- Si5C3 in P-43m, neutral Si interstitial, 32-atom cell, C-rich: PBEsol formation energy 2.4 eV
- KH2PO3S in Cm, neutral H vacancy, 32-atom cell, from the pure elements: PW91 (remark: doubtful: it includes the strain energy of another functional's geometry) formation energy 2.3 eV
- HgNa$_6$Sb in P$\bar{6}$m2, #187, neutral Sb antisite on the Na site (SbNa) (site 2 of 2), 24-atom host supercell, chemical potentials taken from the elemental phases: PBEsol formation energy -0.6 eV
- tausonite (O$_3$SrTi), neutral Sr vacancy (VSr), 35-atom host supercell, chemical potentials taken from the elemental phases: SevenNet-0 (machine-learned potential) formation energy 7.9 eV